Compound & Space group & Case & Functional & Remark & Result \\
\hline
amorphous Si3N4 with 4.3 NH2 and 4.3 NH per nm² & - & reaction [C4H10N]H* + RuO4 → [C4H10N]ORuO2(OH)* at a full inhibitor layer of butylamine (bound by BuNH2 → C4H11N*; 1.7 per nm²), 1.16 nm² cell, gas at 10 Pa & transition-state theory on HSE06-D3(BJ)//r2SCAN+rVV10 & not checked against measurements; its edge-sharing tetrahedra may be unusually reactive; its electronic state is in doubt; one patch of a glass that a learned potential made; the slab has a lower form; with estimated vibrations & log10(k_−1/s⁻¹) for the reverse step at 250 °C -14.2; log10 of the reactive sticking coefficient at 250 °C -3.2 \\
amorphous In-Zn oxide (In:Zn = 1:3) & - & Zn atom (bonded to 5 O; 3.69 Å from the defect) at an O vacancy (charge 0; the missing O was bonded to 2 In and 2 Zn; nearest metals In at 1.4 Å, Zn at 2.1 Å, In at 2.7 Å, Zn at 3.2 Å and Zn at 3.3 Å) & LAK on r2SCAN geometries & such values missed their lab check; a learned potential made the glass; includes a lasting rearrangement of the glass & ⁶⁷Zn NMR quadrupolar coupling parameter C_Q -18.8 MHz \\
gas-phase dissociative electron attachment e⁻ + SiPhCl2 → SiCl2⁻ + Ph & - & - & ωB97M-V//ωB97X-D3(BJ) & not checked against measurements & E$_{th}$ (thermochemical, 0 K) 1.26 eV \\
Al at the Σ9 (114)[1-10] symmetric tilt grain boundary in fcc Ir & - & one solute atom per 1.25 nm² & RPBE & only its sign in r2SCAN was checked against measurements; the parted cell's thin grains changed as it relaxed & free-surface minus interface segregation energy per solute atom (Rice-Wang, negative = embrittling), with the most stable site on either fracture surface -0.39 eV \\
cubic ordered InAs$_{0.25}$P$_{0.75}$ & P$\bar{4}$3m, cubic & Al interstitial defect (Al$_{i}$), alloy with an ordered atomic arrangement & DD-RSH-CAM + a hydrogenic model with r2SCAN's band mass & a lower state may be missing; this method missed its lab check & (+/0) defect level above the top of the valence band 1.18 eV; (+/0) defect level below the bottom of the conduction band 0.00 eV \\
ZrSi2 & Cmcm & H trapped at a vacancy of Si, the lowest of the inequivalent Si sites, H next to 2 Zr and 2 Si & PBEsol on rescaled r2SCAN geometries & not checked against measurements & ZPE-uncorrected E$_{bind}$(H_i–vacancy) with attraction taken as positive 1.02 eV; vacancy trap binding energy for the hydrogen interstitial (attraction positive, r2SCAN ZPVE included) 1.06 eV \\
gaseous SiH3I & - & name: iodosilane & ωB97M-V without VV10//ωB97X-D3(BJ) & not checked against measurements & static isotropic electronic polarizability α$_{iso}$ 9.40 Å^3 \\
orthorhombic ZrPdSi & Pnma, orthorhombic & geometry optimized at the r²SCAN level, axis convention b < a < c & r²SCAN & - & ballistic conductance per unit area across the (001) plane 0.0448 ×10¹⁵ S/m²; ballistic conductance per unit area across the (100) plane 0.0452 ×10¹⁵ S/m²; ballistic conductance per unit area across the (010) plane 0.0586 ×10¹⁵ S/m²; ballistic conductance per unit area across the (110) plane 0.0569 ×10¹⁵ S/m²; ballistic conductance per unit area across the (101) plane 0.0445 ×10¹⁵ S/m²; ballistic conductance per unit area across the (011) plane 0.0559 ×10¹⁵ S/m² \\
CNH2 adsorbed on Mo(321) & - & - & RPBE//rev-vdW-DF2 & the same calculation in rev-vdW-DF2 missed its lab check & energy of formation from CH$_{4}$(g), NH$_{3}$(g) and H$_{2}$(g) 1.19 eV \\
vacuum-separated ZrO$_{2}$ (100) slab containing 6 cation planes and constructed from the antipolar orthorhombic structure (space group Pbca) & - & Miller indices refer to a 10.1 × 5.3 × 5.1 Å cell, 1 O per 27 Å² cell on each surface replaced by 2 Cl each & r2SCAN+rVV10 & not checked against measurements & average bond length of 2-fold coordinated surface Cl 2.62 angstrom; average Bader charge of surface Cl_2c -0.64 e; average bond length of 2-fold coordinated surface O 1.91 angstrom; average Bader charge of surface O_2c -1.14 e; average bond length of 4-fold coordinated surface O 2.19 angstrom; average Bader charge of surface O_4c -1.36 e \\
Si & - & substitutional Na dopant (NaSi) & DD-RSH-CAM & a charge may not be stable & lowest thermodynamically stable charge state -2 e \\
Σ13 (320)[001] symmetric tilt grain boundary in bcc Ta & - & - & LAK + Landauer transport & the same calculation in r2SCAN missed its lab check & resistance-area product 0.655 fΩ m²; mean reflection coefficient for electrons 51.8 %; Landauer conductance per unit area 0.7914 ×10¹⁵ S/m² \\
pristine Ru(0001) & - & RuO4 adsorbed on a full inhibitor layer of pyridine (bound by pyridine → pyridine*; 2.5 per nm²), less one molecule per cell,, lateral cell area 1.57 nm², under 10 Pa of gas & transition-state theory on rev-vdW-DF2//r2SCAN+rVV10 & not checked against measurements; with estimated vibrations & log10 of the equilibrium site occupancy (fraction of sites) by the intact molecule at 250 °C, neglecting reactions 0.0 \\
HCOOH adsorbate on Rh(211) & - & - & rev-vdW-DF2 & this method missed its lab check & E$_{ads}$ (negative if bound) -1.00 eV; energy of formation from H$_{2}$O(g), CH$_{4}$(g) and H$_{2}$(g) 0.97 eV \\
hydroxylated bixbyite Y$_{2}$O$_{3}$(111) (3.1 bridging OH per nm²) with adsorbed Si$_{2}$Cl$_{6}$ & - & molecularly adsorbed at 0.52 per nm² & r2SCAN+rVV10 & not checked against measurements; partly dissociated, with a bond stretched by over 18%; at best metastable, as a reacted form is lower in r2SCAN+rVV10 & adsorption energy E$_{ads}$ (negative = exothermic) -2.85 eV \\
an isolated pair of neutral Rb and Hg atoms & - & lowest electronic state found, head-on collision, by centre-of-mass energy & scalar-relativistic MP2 & not checked against measurements & apsis of the collision at 1000 eV 0.719 angstrom; apsis of the collision at 3000 eV 0.523 angstrom \\